Simulation summary

compound & space group & case & functional & lowest optical phonon at the zone centre (negative if imaginary) [cm⁻¹] & mean electronic relative permittivity & long-wavelength refractive index (mean over directions) \\
\hline
Li2Ga2S3Se & C2 & +6.75% shear strain between [001] and [010] & PBEsol & 89.35 & 5.324 & 2.307 \\